{"formula": "tetragonal VMnN", "sg": "I41md, tetragonal", "case": "uniaxial strain ε = +3% along [100]", "xc": "DFT (PBE)", "remark": "doubtful", "net moment [μB per atom]": 0.35}
{"formula": "vanadium disulfide", "case": "sheet", "xc": "DFT (PBEsol)", "net moment [μB per atom]": 0.08}
{"formula": "FeNi2O3", "sg": "P-3m1", "case": "+1.6% biaxial strain in the (10-10) plane", "xc": "DFT (PBEsol)", "remark": "not the ground state; doubtful", "net moment [μB per atom]": 1.17}
{"formula": "Lu2Mn2Ga2O9", "sg": "Pbam", "xc": "DFT (r2SCAN)", "net moment [μB per atom]": 0.00}
{"formula": "TiV3O8", "sg": "Cm", "xc": "DFT (PBEsol)", "net moment [μB per atom]": 0.25}
{"formula": "monoclinic Hg4Cr2As3I3", "sg": "Pm, monoclinic", "case": "(100) biaxial strain, ε = +1.5%", "xc": "DFT (PBEsol)", "net moment [μB per atom]": 0.65}
{"formula": "monoclinic CuCr2S2Te2", "sg": "Cm, monoclinic", "case": "-2.25% equibiaxial strain in (100), other strain components zero", "xc": "DFT (PBEsol)", "remark": "doubtful", "net moment [μB per atom]": 0.35}
{"formula": "L21 MnNi2Si", "xc": "DFT (PBE)", "net moment [μB per atom]": 0.99}